CaHf₂ZrN₄ in #74 was studied in r2SCAN, where its reflectance (450 nm) equals 7 %, its reflectance (550 nm) equals 51 %, its reflectance (633 nm) equals 70 % and its reflectance (650 nm) equals 70 %.